Simulation summary

DFT-r2SCAN run on TiVCAs (P63mc) finished: ħω_p (intraband, unscreened) = 2.43 eV, lowest bulk plasmon energy = 21.46 eV, plasmonic figure of merit −ε′/ε″ at 633 nm = 0.01, total solar absorptance of an opaque surface = 45 %, T_lum (film thickness 10 nm) = 27 %, spectral width of the hyperbolic regime = 0.00 eV
DFT-r2SCAN run on Ga3 In1 Pd4 Sr2 (P-4m2, #115) finished: ħω_p (intraband, unscreened) = 5.04 eV, lowest unscreened intraband plasma energy over electric-field directions = 3.97 eV, lowest bulk plasmon energy = 11.45 eV, plasmonic figure of merit −ε′/ε″ at 633 nm = 1.4, total solar absorptance of an opaque surface = 27 %, T_lum (film thickness 10 nm) = 42 %
DFT-r2SCAN run on HfNiRh2 (P4/mmm) finished: ħω_p (intraband, unscreened) = 4.94 eV, lowest unscreened intraband plasma energy over electric-field directions = 4.73 eV, lowest bulk plasmon energy = 10.12 eV, total solar absorptance of an opaque surface = 43 %, T_lum (film thickness 10 nm) = 20 %, spectral width of the hyperbolic regime = 0.00 eV
DFT-r2SCAN run on As1 Rh4 Sb3 (Pm, #6) finished: ħω_p (intraband, unscreened) = 3.12 eV, lowest unscreened intraband plasma energy over electric-field directions = 2.80 eV, lowest bulk plasmon energy = 19.55 eV, total solar absorptance of an opaque surface = 49 %, T_lum (film thickness 10 nm) = 24 %, spectral width of the hyperbolic regime = 0.00 eV
r2SCAN+rVV10 run on Bi3 Pt2 Te1 (P-3m1, #164) finished: ħω_p (intraband, unscreened) = 4.60 eV, lowest unscreened intraband plasma energy over electric-field directions = 3.98 eV, lowest bulk plasmon energy = 16.91 eV, plasmonic figure of merit −ε′/ε″ at 633 nm = 0.52, total solar absorptance of an opaque surface = 32 %, T_lum (film thickness 10 nm) = 23 %
DFT-r2SCAN run on Ni4IrPd (P4/mmm) finished: ħω_p (intraband, unscreened) = 5.95 eV, lowest unscreened intraband plasma energy over electric-field directions = 4.91 eV, plasmonic figure of merit −ε′/ε″ at 633 nm = 0.93, total solar absorptance of an opaque surface = 25 %, T_lum (film thickness 10 nm) = 21 %, spectral width of the hyperbolic regime = 0.00 eV
DFT-r2SCAN run on B1 Ca2 P2 Ru2 (C2/m, #12) finished: ħω_p (intraband, unscreened) = 3.68 eV, lowest unscreened intraband plasma energy over electric-field directions = 1.59 eV, lowest bulk plasmon energy = 17.30 eV, total solar absorptance of an opaque surface = 55 %, T_lum (film thickness 10 nm) = 35 %, spectral width of the hyperbolic regime = 0.34 eV
DFT-r2SCAN run on BaAgZn (P63/mmc) finished: ħω_p (intraband, unscreened) = 4.78 eV, lowest unscreened intraband plasma energy over electric-field directions = 4.01 eV, lowest bulk plasmon energy = 7.45 eV, plasmonic figure of merit −ε′/ε″ at 633 nm = 1.2, total solar absorptance of an opaque surface = 31 %, T_lum (film thickness 10 nm) = 44 %
DFT-r2SCAN run on Pd5 Zn3 (Pbam, #55) finished: ħω_p (intraband, unscreened) = 3.92 eV, lowest unscreened intraband plasma energy over electric-field directions = 3.29 eV, plasmonic figure of merit −ε′/ε″ at 633 nm = 0.48, total solar absorptance of an opaque surface = 35 %, T_lum (film thickness 10 nm) = 25 %, spectral width of the hyperbolic regime = 0.00 eV
DFT-r2SCAN run on ScPdGa3 (Pm-3m) finished: ħω_p (intraband, unscreened) = 4.45 eV, lowest bulk plasmon energy = 14.63 eV, total solar absorptance of an opaque surface = 42 %, T_lum (film thickness 10 nm) = 22 %, average interband ε₂ between 800 and 2500 nm = 31
DFT-r2SCAN run on Ca3 Mg4 Sr2 (P-3m1, #164) finished: ħω_p (intraband, unscreened) = 4.09 eV, lowest unscreened intraband plasma energy over electric-field directions = 3.97 eV, lowest bulk plasmon energy = 9.13 eV, plasmonic figure of merit −ε′/ε″ at 633 nm = 1.0, total solar absorptance of an opaque surface = 29 %, T_lum (film thickness 10 nm) = 49 %
DFT-r2SCAN run on B4 Os4 Pr1 (P42/n, #86) finished: ħω_p (intraband, unscreened) = 2.04 eV, lowest bulk plasmon energy = 19.58 eV, total solar absorptance of an opaque surface = 51 %, T_lum (film thickness 10 nm) = 21 %, spectral width of the hyperbolic regime = 0.00 eV, average interband ε₂ between 800 and 2500 nm = 18
DFT-r2SCAN run on Ca4 Cd1 Hg1 Pb2 (R-3m, #166) finished: ħω_p (intraband, unscreened) = 1.53 eV, lowest bulk plasmon energy = 9.39 eV, plasmonic figure of merit −ε′/ε″ at 633 nm = 1.0, total solar absorptance of an opaque surface = 32 %, T_lum (film thickness 10 nm) = 38 %, spectral width of the hyperbolic regime = 0.00 eV
DFT-r2SCAN run on Y2Zn4Ga3Al (P-4m2) finished: ħω_p (intraband, unscreened) = 4.70 eV, lowest unscreened intraband plasma energy over electric-field directions = 3.82 eV, lowest bulk plasmon energy = 13.91 eV, total solar absorptance of an opaque surface = 41 %, T_lum (film thickness 10 nm) = 18 %, spectral width of the hyperbolic regime = 0.00 eV
DFT-r2SCAN run on Ag5 Al5 La2 (Pmmm, #47) finished: ħω_p (intraband, unscreened) = 4.49 eV, lowest unscreened intraband plasma energy over electric-field directions = 4.07 eV, lowest bulk plasmon energy = 11.92 eV, plasmonic figure of merit −ε′/ε″ at 633 nm = 0.07, total solar absorptance of an opaque surface = 42 %, T_lum (film thickness 10 nm) = 21 %
DFT-r2SCAN run on Ca1 In1 Rh1 (Pnma, #62) finished: ħω_p (intraband, unscreened) = 4.35 eV, lowest unscreened intraband plasma energy over electric-field directions = 4.03 eV, lowest bulk plasmon energy = 10.89 eV, plasmonic figure of merit −ε′/ε″ at 633 nm = 0.50, total solar absorptance of an opaque surface = 37 %, T_lum (film thickness 10 nm) = 29 %
DFT-r2SCAN run on Al2 Mg1 Pd1 (Cmcm, #63) finished: ħω_p (intraband, unscreened) = 6.06 eV, lowest unscreened intraband plasma energy over electric-field directions = 4.68 eV, lowest bulk plasmon energy = 15.59 eV, plasmonic figure of merit −ε′/ε″ at 633 nm = 0.64, total solar absorptance of an opaque surface = 31 %, T_lum (film thickness 10 nm) = 32 %
DFT-r2SCAN run on As1 Ca1 P1 Pd2 (I4/mmm, #139) finished: ħω_p (intraband, unscreened) = 3.64 eV, lowest unscreened intraband plasma energy over electric-field directions = 3.21 eV, lowest bulk plasmon energy = 14.90 eV, plasmonic figure of merit −ε′/ε″ at 633 nm = 0.49, total solar absorptance of an opaque surface = 41 %, T_lum (film thickness 10 nm) = 41 %
DFT-r2SCAN run on N2 Si1 Zr4 (Cmcm, #63) finished: ħω_p (intraband, unscreened) = 2.88 eV, lowest unscreened intraband plasma energy over electric-field directions = 2.11 eV, lowest bulk plasmon energy = 16.56 eV, plasmonic figure of merit −ε′/ε″ at 633 nm = 0.01, total solar absorptance of an opaque surface = 45 %, T_lum (film thickness 10 nm) = 28 %
DFT-r2SCAN run on La2Pd6Zn (P-3m1) finished: ħω_p (intraband, unscreened) = 3.77 eV, lowest unscreened intraband plasma energy over electric-field directions = 3.10 eV, lowest bulk plasmon energy = 9.42 eV, total solar absorptance of an opaque surface = 48 %, T_lum (film thickness 10 nm) = 22 %, spectral width of the hyperbolic regime = 0.00 eV
DFT-r2SCAN run on Au1 Cu6 Pd5 (Cmmm, #65) finished: ħω_p (intraband, unscreened) = 5.85 eV, plasmonic figure of merit −ε′/ε″ at 633 nm = 0.51, total solar absorptance of an opaque surface = 35 %, T_lum (film thickness 10 nm) = 27 %, spectral width of the hyperbolic regime = 0.00 eV, average interband ε₂ between 800 and 2500 nm = 28
DFT-r2SCAN run on Ga1 Ni3 Zn2 (P4/mmm, #123) finished: ħω_p (intraband, unscreened) = 6.05 eV, lowest unscreened intraband plasma energy over electric-field directions = 5.27 eV, lowest bulk plasmon energy = 15.21 eV, plasmonic figure of merit −ε′/ε″ at 633 nm = 0.58, total solar absorptance of an opaque surface = 38 %, T_lum (film thickness 10 nm) = 39 %
DFT-r2SCAN run on Ir3 Mg2 Ti1 (Cmmm, #65) finished: ħω_p (intraband, unscreened) = 5.60 eV, lowest unscreened intraband plasma energy over electric-field directions = 5.33 eV, lowest bulk plasmon energy = 16.81 eV, total solar absorptance of an opaque surface = 43 %, T_lum (film thickness 10 nm) = 24 %, spectral width of the hyperbolic regime = 0.00 eV
DFT-r2SCAN run on Ba3 O7 Rh2 (I4/mmm, #139) finished: ħω_p (intraband, unscreened) = 2.91 eV, lowest unscreened intraband plasma energy over electric-field directions = 0.12 eV, total solar absorptance of an opaque surface = 69 %, T_lum (film thickness 10 nm) = 59 %, spectral width of the hyperbolic regime = 0.35 eV, average interband ε₂ between 800 and 2500 nm = 3.7
DFT-r2SCAN run on Hf2 Rh3 Ti1 (Immm, #71) finished: ħω_p (intraband, unscreened) = 3.60 eV, lowest unscreened intraband plasma energy over electric-field directions = 2.50 eV, total solar absorptance of an opaque surface = 45 %, T_lum (film thickness 10 nm) = 21 %, average interband ε₂ between 800 and 2500 nm = 34
DFT-r2SCAN run on As4 Pd3 Sc1 Sr2 (P-4m2, #115) finished: ħω_p (intraband, unscreened) = 3.00 eV, lowest unscreened intraband plasma energy over electric-field directions = 1.19 eV, lowest bulk plasmon energy = 14.65 eV, total solar absorptance of an opaque surface = 55 %, T_lum (film thickness 10 nm) = 43 %, spectral width of the hyperbolic regime = 0.00 eV
DFT-r2SCAN run on Ge2 Pt2 Sn1 (C2/m, #12) finished: ħω_p (intraband, unscreened) = 5.41 eV, lowest unscreened intraband plasma energy over electric-field directions = 4.85 eV, lowest bulk plasmon energy = 18.20 eV, total solar absorptance of an opaque surface = 41 %, T_lum (film thickness 10 nm) = 22 %, spectral width of the hyperbolic regime = 0.00 eV
DFT-r2SCAN run on Cu3 Sr1 (Pmmn, #59) finished: ħω_p (intraband, unscreened) = 5.16 eV, lowest unscreened intraband plasma energy over electric-field directions = 2.88 eV, lowest bulk plasmon energy = 7.09 eV, plasmonic figure of merit −ε′/ε″ at 633 nm = 0.96, total solar absorptance of an opaque surface = 32 %, T_lum (film thickness 10 nm) = 44 %
DFT-r2SCAN run on Cu1 Ir1 Mg3 Pd1 Y3 (P-6, #174) finished: ħω_p (intraband, unscreened) = 3.23 eV, lowest unscreened intraband plasma energy over electric-field directions = 2.58 eV, plasmonic figure of merit −ε′/ε″ at 633 nm = 0.37, total solar absorptance of an opaque surface = 36 %, T_lum (film thickness 10 nm) = 29 %, average interband ε₂ between 800 and 2500 nm = 43
DFT-r2SCAN run on Ga2 Hf1 Mg1 Rh2 (P-3m1, #164) finished: ħω_p (intraband, unscreened) = 5.86 eV, lowest unscreened intraband plasma energy over electric-field directions = 4.80 eV, lowest bulk plasmon energy = 16.34 eV, plasmonic figure of merit −ε′/ε″ at 633 nm = 0.23, total solar absorptance of an opaque surface = 36 %, T_lum (film thickness 10 nm) = 28 %
DFT-r2SCAN run on Pt2 Sr1 Ti2 (I4/mmm, #139) finished: ħω_p (intraband, unscreened) = 3.25 eV, lowest unscreened intraband plasma energy over electric-field directions = 2.65 eV, lowest bulk plasmon energy = 11.75 eV, total solar absorptance of an opaque surface = 50 %, T_lum (film thickness 10 nm) = 32 %, spectral width of the hyperbolic regime = 0.00 eV
DFT-r2SCAN run on Y2ZnGa2 (P4/mbm) finished: ħω_p (intraband, unscreened) = 3.65 eV, lowest unscreened intraband plasma energy over electric-field directions = 3.45 eV, lowest bulk plasmon energy = 13.66 eV, plasmonic figure of merit −ε′/ε″ at 633 nm = 0.16, total solar absorptance of an opaque surface = 43 %, T_lum (film thickness 10 nm) = 30 %